| Formula | Symmetry | Method | Theoretical E_g (direct) [eV] |
|---|---|---|---|
| orthorhombic BInO5Zn2 | Pbam | r2SCAN meta-GGA | 2.72 |
| cubic PdSSn | P213 | DFT (PBEsol) | 0.40 |
| MgTeO4 | P2/c | HSE06 hybrid DFT | 3.76 |
| tetragonal Cl4K2Mg | I4/mmm | r2SCAN meta-GGA | 5.94 |
| rhombohedral AsCa2Cl | R-3m | HSE06 hybrid DFT | 2.13 |
| LuInGa2O6 | Ibca | r2SCAN meta-GGA | 2.93 |
| monoclinic CaGeSe2 | Pm | HSE06 hybrid DFT | 1.14 |
| orthorhombic CKNSe | Pbcm | HSE06 hybrid DFT | 4.87 |